Ti2Pd3Ag (P4mm, No. 99), Cd_Ag, 1 of 4 replaced | TM (remark: doubtful: it includes the strain energy of another functional's geometry) | ΔE_sub -0.21 eV
Ti3Nb13 (Amm2), Sc substituting for Ti (next to 12 Nb and 2 Ti), 1 in 6 | SOGGA (remark: doubtful: it includes the strain energy of another functional's geometry) | ΔE_sub 0.47 eV
stannite Cu2CdSnSe4 (I-42m, No. 121), W_Cu, 1 of 8 replaced | LDA (remark: doubtful: it includes the strain energy of another functional's geometry) | ΔE_sub 3.17 eV
Ca3Cu4Ga4 (I-43m, No. 217), Zn_Cu, 1 of 16 replaced | PET-OMAD-S (machine-learned potential) | ΔE_sub 0.06 eV
Ba2P (Cmce, No. 64), Sr_Ba, 1 of 16 replaced | SOGGA (remark: doubtful: it includes the strain energy of another functional's geometry) | ΔE_sub 0.03 eV
BaCF (C2/m, No. 12), B_C, 1 of 8 replaced | r²SCAN+D4 | ΔE_sub 2.38 eV
FeCo3Si4 (R3, No. 146), As_Si (next to 6 Co, 1 Fe and 6 Si), 1 of 16 replaced | GGA-PBEsol | ΔE_sub 1.34 eV
BaAu2Sn (R-3m), Zn substituting for Au, 1 in 16 | r²SCAN+SOC (remark: doubtful: it includes the strain energy of another functional's geometry) | ΔE_sub 0.45 eV
Al7P2AsSb4 (R3m, No. 160), Si_Sb (site 1 of 4), 1 of 16 replaced | PET-OMat-S (machine-learned potential) | ΔE_sub 0.74 eV
GdTaO4 (P2/c), Ti substituting for Ta, 1 in 4 | HSE (remark: doubtful: it includes the strain energy of another functional's geometry) | ΔE_sub 2.95 eV
ZnCN2 (C2, No. 5), As_N, 1 of 16 replaced | PET-OMat-S (machine-learned potential) | ΔE_sub 2.32 eV
Ca2Pt2In3Ga (Cm, No. 8), Y_Ca (next to 3 Ga, 7 In and 3 Pt), 1 of 8 replaced | GGA-PBEsol | ΔE_sub -0.32 eV
CuCoNiO4 (Imma), N substituting for O (next to 1 Co, 1 Cu and 2 Ni), 1 in 16 | vdW-DF-cx (remark: doubtful: it includes the strain energy of another functional's geometry) | ΔE_sub 2.24 eV
Hf3Zr6N (Cmc21), F substituting for N, 1 in 4 | r²SCAN | ΔE_sub -0.03 eV
CdZn4S2Se3 (Imm2, No. 44), F_S (next to 4 Zn), 1 of 6 replaced | HSE | ΔE_sub 0.18 eV
TiMo3 (Fm-3m), Ta substituting for Ti, 1 in 8 | LDA (remark: doubtful: it includes the strain energy of another functional's geometry) | ΔE_sub 0.05 eV